Calculated properties

| Compound | Method | Remark | Mass per unit volume [g/cm3] | Modulus of elasticity [GPa] | Mean number of nearest neighbours around a cation | Average nearest-neighbor bond length [Å] | Energy of formation ΔE_f [eV per atom] |
|---|---|---|---|---|---|---|---|
| amorphous 70.8SiO2-12.4B2O3-16.9ZnO (mol%) | r²SCAN+rVV10 | a learned potential made the glass | 2.519 | 56.641 | 3.776 | 1.627 | -2.703 |